{"formula": "interstitial F at the Σ3 (111)[1-10] symmetric tilt grain boundary in diamond-cubic Si", "case": "q = +1, boundary area per solute 1.16 nm²", "xc": "DD-PBE0", "remark": "not checked against measurements; no finite-size charge correction", "segregation energy from an interstitial site in bulk Si (negative if bound) (most stable site) [eV]": -0.08}